Calculated properties

GaInO3 (space group R3c), +3% (11-20) biaxial strain, out-of-plane dimension fixed by GLLB-SC → electron effective mass m* 0.21 m_e
GeSiN2O (space group Cm), -1% biaxial strain parallel to (001) by PET-OMat-S (machine-learned potential) → atomic volume 13.0 A^3/atom